Calculated properties

crystal & symmetry & system & theory & frequency ω at which the normalized cumulative κ$_{L}$ reaches 50% [cm⁻¹] & frequency ω at which the normalized cumulative κ$_{L}$ reaches 90% [cm⁻¹] \\
\hline
orthorhombic Al1 Na1 P2 S6 & #43 & T/K = 600 & r²SCAN & 41 & 97 \\
monoclinic Ca5 N2 S2 & #12 & T/K = 600 & r²SCAN & 64 & 228 \\
tetragonal Ag1 F4 Na1 & #140 & T/K = 300 & r²SCAN & 50 & 166 \\
herzenbergite (SnS) & - & T/K = 300 & r²SCAN+rVV10 & 49 & 107 \\